{"formula": "zinc-blende InP", "case": "sulfur on the phosphorus site, +1 charge state, 1 × 10²⁰ defects per cm³, excluding phonon scattering by free carriers", "xc": "r2SCAN + T-matrix and Boltzmann transport", "remark": "this method missed its lab check on dopants that give free carriers; the defect's scattering is probably a little low", "⟨τ_ph-def⁻¹⟩ at 0.5 THz [ns⁻¹]": 0.0034, "⟨τ_ph-def⁻¹⟩ at 1 THz [ns⁻¹]": 0.11, "⟨τ_ph-def⁻¹⟩ at 1.5 THz [ns⁻¹]": 2.6, "⟨τ_ph-def⁻¹⟩ at 2 THz [ns⁻¹]": 12, "⟨τ_ph-def⁻¹⟩ at 3 THz [ns⁻¹]": 3.6}
{"formula": "bare amorphous InGaZnO4", "case": "F atom (in a molecule with no bond to the surface; bonded to Cl; 0.4 Å above the adsorbate-free surface's top heavy atom) of intact adsorbed ClF3, coverage 0.86 per nm²", "xc": "r2SCAN ΔSCF on r2SCAN+rVV10 geometries", "remark": "its lab check passed, but had no case like this; one small patch, and a learned potential made the glass; partly dissociated, with a bond stretched by over 18%; at best metastable, as a reacted form is lower; less sure, as electrons probably drifted into a level that the hole pulls down", "fluorine 1s ionisation energy referred to the adsorbate-free surface's vacuum level after calibration against a single measured line [eV]": 691.43}